Simulation summary

Q: What does hybrid DFT (HSE06) give for a substitutional Ti impurity at the Si site next to N at an interstitial site in 4H-SiC (4H polytype, charge +2, spin 1/2, on the quasi-cubic site of Si, about Cs symmetry, nucleus: C with 1 N at 1.26 Å, 2 Si at 1.90 Å and 1 Ti at 2.79 Å, 1.26 Å from the atom with the most spin)?
A: The ¹³C hyperfine A-tensor eigenvalue closest to zero is -2.28 MHz, the principal ¹³C hyperfine coupling constant of intermediate magnitude is -42.0 MHz, the largest-magnitude principal component of the carbon-13 HFC tensor is -51.9 MHz and the core spin-polarisation contribution to the ¹³C Fermi contact term is -12.9 MHz.

Q: What does hybrid DFT (HSE06) give for substitutional O next to substitutional Sn in diamond (C) (charge -1, spin 1/2, about C1 symmetry, nucleus: C with 1 O at 1.30 Å and 3 C at 1.50 to 1.55 Å, 3.06 Å from the atom with the most spin)?
A: The ¹³C hyperfine A-tensor eigenvalue closest to zero is 23.3 MHz, the principal ¹³C hyperfine coupling constant of intermediate magnitude is 23.6 MHz, the largest-magnitude principal component of the carbon-13 HFC tensor is 39.4 MHz and the core spin-polarisation contribution to the ¹³C Fermi contact term is -4.87 MHz.